Relaxed structures from a DFT study of these cases:
- bulk wurtzite GaN; stress-free
- bulk bcc V; stress-free
- a shorted capacitor of wurtzite GaN (0001) between V(110) electrodes; 8 cation planes thick, bcc V strained to fit the film, single domain

They can include metastable forms, forms that only their symmetry keeps from distorting, and reference structures, such as a clean host or a free molecule. Many lattices were held, and may come from another functional. Learned potentials proposed many of the starting structures, and made any amorphous part.

A periodic stack of film and electrode (64 Ga, 64 N and 55 V atoms), relaxed in r2SCAN+rVV10 with its third lattice vector free:
183
Lattice="6.3625 0 0 0 11.0202 0 -2.8674 -3.6729 31.3234" pbc="T T T"
Ga 6.182 5.724 0.04
Ga 1.526 8.265 0.012
Ga 3.225 0.036 0.115
Ga 4.936 2.602 0.064
N 3.136 5.533 1.837
N 0.006 -0.021 1.859
N 1.612 2.778 1.883
N 4.808 2.766 1.949
N -0.037 5.538 1.95
N 4.749 8.281 1.928
N 3.178 0.049 2.02
N 1.564 8.278 1.979
Ga 3.199 3.714 2.534
Ga 1.564 0.929 2.569
Ga 4.805 0.914 2.597
Ga 0.028 3.706 2.572
Ga 1.572 6.443 2.585
Ga 4.715 6.451 2.577
Ga -0.025 9.183 2.596
Ga 3.161 9.195 2.576
N 1.569 0.942 4.51
N 4.779 0.934 4.528
N 0.009 3.694 4.506
N 3.185 3.693 4.483
N 1.578 6.437 4.524
N 4.747 6.441 4.517
N -0.018 9.202 4.534
N 3.167 9.2 4.524
Ga -0.004 0.014 5.192
Ga 3.17 0.018 5.157
Ga 1.596 2.776 5.162
Ga 4.776 2.777 5.156
Ga -0.018 5.528 5.168
Ga 3.165 5.52 5.177
Ga 1.578 8.279 5.169
Ga 4.752 8.281 5.175
N -0.006 0.023 7.125
N 3.171 0.024 7.1
N 1.591 2.78 7.103
N 4.77 2.781 7.098
N -0.011 5.529 7.107
N 3.171 5.527 7.112
N 1.582 8.283 7.11
N 4.763 8.283 7.112
Ga 1.587 0.945 7.765
Ga 4.759 0.945 7.758
Ga -0.002 3.694 7.764
Ga 3.181 3.693 7.766
Ga 1.579 6.447 7.764
Ga 4.762 6.447 7.762
Ga -0.007 9.201 7.764
Ga 3.173 9.205 7.756
N 1.584 0.948 9.704
N 4.756 0.949 9.698
N -0.003 3.694 9.706
N 3.18 3.697 9.704
N 1.584 6.446 9.704
N 4.767 6.449 9.699
N -0.008 9.206 9.7
N 3.174 9.206 9.692
Ga -0.015 0.027 10.339
Ga 1.586 8.288 10.348
Ga 4.762 8.286 10.348
Ga 3.171 0.016 10.35
Ga 1.592 2.784 10.366
Ga 4.767 2.782 10.366
Ga -0.01 5.531 10.362
Ga 3.18 5.533 10.358
N -0.019 0.032 12.274
N 3.17 0.005 12.289
N 1.601 2.788 12.312
N 4.768 2.785 12.312
N -0.008 5.532 12.304
N 3.19 5.535 12.297
N 1.585 8.285 12.281
N 4.761 8.283 12.281
Ga 1.582 0.932 12.921
Ga 4.749 0.938 12.938
Ga 1.595 6.447 12.932
Ga -0.013 9.207 12.914
Ga 0.003 3.7 12.961
Ga 3.189 3.718 12.983
Ga 4.769 6.465 12.973
Ga 3.177 9.185 12.959
N -0.013 9.216 14.828
N 1.574 0.929 14.853
N 4.721 0.935 14.875
N 0.014 3.689 14.917
N 3.199 3.736 14.947
N 1.599 6.443 14.857
N 4.778 6.472 14.918
N 3.168 9.16 14.906
Ga -0.031 0.021 15.485
Ga 3.138 -0.024 15.523
Ga 1.617 2.749 15.511
Ga 4.786 2.761 15.545
Ga 1.54 8.272 15.51
Ga 0.003 5.54 15.566
Ga 3.183 5.604 15.649
Ga 4.789 8.309 15.668
N -0.093 -0.049 17.403
N 3.079 -0.134 17.455
N 1.704 2.624 17.451
N -1.516 2.681 17.496
N 1.266 8.164 17.452
Ga -0.504 -1.952 17.929
Ga 0.602 6.29 17.895
Ga 3.257 3.572 18.135
Ga -1.66 0.766 18.202
Ga 1.498 0.773 18.22
Ga 2.716 -1.882 18.337
Ga 0.158 3.387 18.285
Ga 3.278 6.046 18.251
V -1.304 6.91 20.192
V 0.813 5.247 20.286
V 0.362 -2.033 20.52
V 4.377 -1.517 20.452
V -0.167 0.536 20.54
V 1.575 2.544 20.544
N 3.49 2.898 20.471
V 3.325 4.774 20.456
N -1.109 5.05 20.521
N 0.63 7.138 20.453
V 2.542 7.534 20.472
V 2.096 -0.441 20.637
V -0.94 3.147 20.559
V 3.824 1.06 20.694
V -1.118 5.105 22.522
V 0.607 7.078 22.502
V -1.697 8.09 22.547
V 3.461 3.068 22.615
V 1.182 4.053 22.589
V 2.898 6.091 22.571
V 2.368 -1.994 22.674
V 0.068 -0.902 22.702
V 1.783 1.069 22.732
V -0.522 2.029 22.661
V 4.095 -0.041 22.764
V 0.335 -2.447 24.74
V -1.988 -1.458 24.71
V -0.242 0.581 24.704
V -0.885 3.597 24.677
V 3.179 4.624 24.708
V 0.869 5.568 24.695
V -1.399 6.615 24.666
V 2.601 7.548 24.684
V 2.069 -0.463 24.784
V 3.747 1.578 24.77
V 1.488 2.624 24.755
V -0.714 2.042 26.631
V -1.685 -2.914 26.792
V 2.345 -1.937 26.799
V 0.034 -0.901 26.82
V -2.264 0.037 26.823
V -1.13 5.131 26.825
V 2.886 6.09 26.805
V 0.625 7.112 26.849
V 1.792 1.106 26.892
V 3.494 3.105 26.95
V 1.172 3.992 26.9
N 0.629 2.342 27.965
N -1.055 5.14 28.711
V -2.031 -1.522 28.856
V 2.115 -0.412 28.86
V -0.042 0.66 28.908
N 3.678 3.082 28.874
V 2.496 7.538 28.857
V 0.37 -2.153 29.003
V -0.782 3.294 29.001
V 0.891 5.504 29.02
V -2.409 1.187 29.122
V -1.378 6.962 29.061
V 3.409 4.949 29.23
V 1.849 2.717 29.361
N 0.531 -0.506 30.356
N -2.777 -0.375 30.376
N -1.15 -2.737 30.517
N 1.936 -2.858 30.684
N 0.242 5.628 30.866
Ga 0.147 2.18 31.184
Ga 3.487 7 31.215
Ga -1.145 -0.915 31.293
Ga 1.835 4.492 31.274
